Computed values

We ran derived from the RPA on formation and cohesion (on r2SCAN's orbitals) on MgCr2S4 (Fd-3m) and found that its RPA heat of formation per unit mass is 3.110 kJ/g.